Boltzmann equation in PET-OMat, on a structure that the potential relaxed and DFT didn't predicts that YbBe2P2 (P-3m1) (temperature: 300, grain: 50) has an average lattice thermal conductivity at 300 K for a grain size of 50 nm (BTE, machine-learning potential) of 6.75 W/(m·K). Boltzmann equation in PET-OMat, on a structure that the potential relaxed and DFT didn't gives Lu2MnO4 (Fd-3m) (temperature: 300, grain: 50) an average lattice thermal conductivity at 300 K for a grain size of 50 nm (BTE, machine-learning potential) of 4.61 W/(m·K). Boltzmann equation in PET-MAD, on a structure that the potential relaxed and DFT didn't gives GeW24O50 (P3) (temperature: 300, grain: 50) an average lattice thermal conductivity at 300 K for a grain size of 50 nm (BTE, machine-learning potential) of 3.95 W/(m·K). Boltzmann equation in PET-MAD, on a structure that the potential relaxed and DFT didn't predicts that In6As4S3 (R3) (temperature: 300, grain: 50) has an average lattice thermal conductivity at 300 K for a grain size of 50 nm (BTE, machine-learning potential) of 1.73 W/(m·K).